SnGeO4 in Cmmm, -2% isotropic strain within the (001) plane; GGA-PBEsol; computed Eg^dir 0.779 eV
CsCl-type CoSi, +3.6% isotropic strain within the (111) plane; GGA-PBEsol; V/N 11 Å^3/atom